{"compound": "NaInSn2P4", "space_group": "I-4", "method": "HSE06", "theoretical minimum direct band gap [eV]": 1.20}
{"compound": "Bi2GeS4", "space_group": "R-3m", "method": "r2SCAN+rVV10", "theoretical minimum direct band gap [eV]": 0.96}
{"compound": "Na2BaMo2O8", "space_group": "C2/c", "method": "HSE06", "theoretical minimum direct band gap [eV]": 5.72, "theoretical band gap with SOC [eV]": 5.66}
{"compound": "Ba2AgAsTe", "space_group": "P63/mmc", "method": "HSE06", "theoretical minimum direct band gap [eV]": 1.17}